Simulation summary

HSE06 run on RuW3CN3 in P-6m2 (remark: doubtful: it includes the strain energy of another functional's geometry) finished: ΔE_f = 0.11 eV per atom
WC run on Na₆AgAuO₂ in No. 187 finished: calculated energy gap = 0.55 eV